VMoH (Cm, no. 8); PET-OMat-S (machine-learned potential); E_form: -0.1 eV atom⁻¹
Hf3Mo3CN5 (P2/m); PET-MAD-S 1.6 (machine-learned potential); E_form: -1.0 eV atom⁻¹
Mn3TlTe3 (P6_3/m, no. 176); DFT (LDA); E_form: -0.1 eV atom⁻¹
Al2B2N3Sb (P-6m2, no. 187); rVV10; E_form: 2.0 eV atom⁻¹